three-step thermal ALD of Ir on the Ir(111) surface with sequential Ir(CH₂CHCH₂)(CO)₃, O₃ and H₂ exposures, doses: 10 Pa for 2 s then 100 Pa for 10 s then 100 Pa for 10 s, with 5 s purges | a mean-field microkinetic model on optB88-vdW//rev-vdW-DF2 (worse than guessing on published processes) (remark: this model missed its lab check; the model has no sink for the precursor's carbon, so any that stays limits growth; unlimited, CVD-like growth from an endless supply of gas, with solid C favoured; the outcome rests on a by-product's vapour pressure, which is very unsure) | net growth per cycle (GPC) of Ir at 400 °C: 1400 atoms/nm²